NaCl-type CeO: calculated and measured properties

Density
- calculated, DFT-PBEsol: 8.74 g/cm³
- calculated, r2SCAN+rVV10: 8.36 g/cm³
- calculated, DFT-r2SCAN: 8.24 g/cm³
- calculated, r2SCAN+U: 7.99 g/cm³
- calculated, DFT-PBE: 8.36 g/cm³
- experiment: 7.9 g/cm³

Lattice constant a
- calculated, DFT-PBEsol: 4.914 Å
- calculated, DFT-r2SCAN: 4.968 Å
- experiment: 5.089 Å (rock salt, phase prepared at high pressure)